First-principles data

Task: estimate the Boltzmann equation in r²SCAN+rVV10 result for rhombohedral BS in R-3m (temperature: 300).
Answer: mode-averaged phonon linewidth normalized by frequency at 300 K in r2SCAN with van der Waals corrections 0.2 % and wave-like tunneling fraction of the lattice thermal conductivity at 300 K from the Boltzmann transport equation with r2SCAN 0.11 %

Task: estimate the Boltzmann equation in r²SCAN+rVV10 result for Cs2CdGeO4 in Pca21 (temperature: 300).
Answer: mode-averaged phonon linewidth normalized by frequency at 300 K in r2SCAN with van der Waals corrections 24.1 %

Q: What does Boltzmann equation in r²SCAN+rVV10 give for Zn3As2 in I41/acd (temperature: 300)?
A: The mode-averaged phonon linewidth normalized by frequency at 300 K in r2SCAN with van der Waals corrections is 9.6 %.

Task: estimate the Boltzmann equation in r²SCAN+rVV10 result for rhombohedral HfAs$_2$S$_2$ in R-3m (temperature: 300).
Answer: mode-averaged phonon linewidth normalized by frequency at 300 K in r2SCAN with van der Waals corrections 1.9 % and wave-like tunneling fraction of the lattice thermal conductivity at 300 K from the Boltzmann transport equation with r2SCAN 0.00 %

Task: estimate the Boltzmann equation in r²SCAN+rVV10 result for Ag2Ti2O2(AsO4)(PO4) in Pna21 (temperature: 300).
Answer: mode-averaged phonon linewidth normalized by frequency at 300 K in r2SCAN with van der Waals corrections 4.4 % and off-diagonal share of the phonon thermal conductivity at 300 K (r2SCAN including dispersion interactions) 67 %

Task: estimate the Boltzmann equation in r²SCAN+rVV10 result for trigonal PtNiS$_2$Br$_2$ in P-3m1 (temperature: 300).
Answer: mode-averaged phonon linewidth normalized by frequency at 300 K in r2SCAN with van der Waals corrections 0.7 % and wave-like tunneling fraction of the lattice thermal conductivity at 300 K from the Boltzmann transport equation with r2SCAN 0.23 %

Task: estimate the Boltzmann equation in r²SCAN+rVV10 result for rhombohedral In$_3$Tl$_3$Cd$_7$RbSb$_{13}$ in R3m (temperature: 300).
Answer: mode-averaged phonon linewidth normalized by frequency at 300 K in r2SCAN with van der Waals corrections 11.1 %

Task: estimate the Boltzmann equation in r²SCAN+rVV10 result for tetragonal Be$_{13}$Zn$_3$Cd$_4$Te$_{20}$ in P-4m2 (temperature: 300).
Answer: mode-averaged phonon linewidth normalized by frequency at 300 K in r2SCAN with van der Waals corrections 1.1 % and wave-like tunneling fraction of the lattice thermal conductivity at 300 K from the Boltzmann transport equation with r2SCAN 3.61 %